Computed values

At the WC level, a neutral N vacancy defect (site 8 of 8) in triclinic SnZrMg₄Si₂N₈ (space group No. 1) (supercell of 32 atoms) (remark: doubtful: the moment doesn't fit the electron count, so bands are partly filled on this k-mesh) shows a total spin moment ms of the cell of 0.525 μ_B and a highest spin moment of any atom of 0.070 μ_B. At the DFT-PBE level, a neutral K vacancy defect in cubic perovskite NiKF₃ (supercell of 40 atoms) (remark: doubtful) shows a total spin moment ms of the cell of 0.003 μ_B and a highest spin moment of any atom of 1.625 μ_B. According to DFT-r2SCAN, a neutral Y vacancy defect (7-fold site) in rhombohedral Y₂Sc₄O₉ (space group No. 146) (supercell of 60 atoms) has a total spin moment ms of the cell of 3 μ_B and a highest spin moment of any atom of 0.653 μ_B. According to DFT-r2SCAN, substitutional C on the N site (site 1 of 2) in monoclinic Ti₂N₂O (space group No. 9) (8.33% C substitution) has a total spin moment ms of the cell of 1 μ_B and a highest spin moment of any atom of 0.317 μ_B. According to DFT-PBE, a neutral Al vacancy (site 3 of 3) in Ga3Al3NAs5 (space group Pmm2) (24-atom cell) (remark: doubtful) has a total spin moment ms of the cell of 0.403 μ_B and a highest spin moment of any atom of 0.070 μ_B. According to vdW-DF-C09, a neutral Si vacancy defect in rhombohedral ZnSiN₂ (space group No. 160) (supercell of 28 atoms) (remark: doubtful: the moment doesn't fit the electron count, so bands are partly filled on this k-mesh) has a total spin moment ms of the cell of 1.266 μ_B and a highest spin moment of any atom of 0.968 μ_B. According to LDA (VWN), substitutional Co on the Ru site (site 3 of 5) in hexagonal Ru₄Mo (space group No. 187) (12.5% Co substitution) (remark: doubtful) has a total spin moment ms of the cell of 1.039 μ_B. At the WC level, a neutral P vacancy defect (site 2 of 4) in triclinic Al₂GaP₂As (space group No. 1) (supercell of 24 atoms) (remark: doubtful) shows a total spin moment ms of the cell of 0.000 μ_B and a highest spin moment of any atom of 0.000 μ_B. According to DFT-r2SCAN, substitutional Sb on the Se site in 1T-HfSe₂ (1-in-18 replacement) (remark: doubtful) has a total spin moment ms of the cell of 0.250 μ_B and a highest spin moment of any atom of 0.057 μ_B. According to DFT-PBEsol, a neutral Si vacancy (next to 3 Ge and 1 Si) in GeSi3 (space group R3m) (28-atom cell) (remark: doubtful) has a total spin moment ms of the cell of 0.222 μ_B and a highest spin moment of any atom of 0.041 μ_B. According to revPBE, substitutional Nb on the Te site in rhombohedral ZrLi₂TeO₆ (space group No. 146) (1-in-4 replacement) has a total spin moment ms of the cell of 1 μ_B and a highest spin moment of any atom of 0.096 μ_B. According to DFT-PBE, C substituting for N (site 1 of 8) in GeSi5N8 (space group Pm) (1 in 24) has a total spin moment ms of the cell of 1 μ_B and a highest spin moment of any atom of 0.356 μ_B. According to DFT-PBE, C substituting for N (3-fold site) in Sr6GaN5 (space group P63/mcm) (1 in 10) has a total spin moment ms of the cell of 1 μ_B and a highest spin moment of any atom of 0.364 μ_B. According to DFT-PBEsol, substitutional Pb on the Ga site (site 1 of 3) in trigonal GaBN₂ (space group No. 156) (1-in-12 replacement) has a total spin moment ms of the cell of 1 μ_B and a highest spin moment of any atom of 0.268 μ_B. According to DFT-PBEsol, substitutional Si on the Al site in rhombohedral AlFeLa₂O₆ (space group No. 148) (1-in-4 replacement) has a total spin moment ms of the cell of 15 μ_B and a highest spin moment of any atom of 3.828 μ_B. At the DFT-PBEsol level, B substituting for Ge (6-fold site) in Ge3Si3N8 (space group R-3m) (1 in 6) shows a total spin moment ms of the cell of 1 μ_B and a highest spin moment of any atom of 0.221 μ_B.